Computed values

- CsK3H4S4 in R3m: r2SCAN average ε∞ 2.703, mean long-wavelength refractive index 1.644, Δn (ne − no) -0.066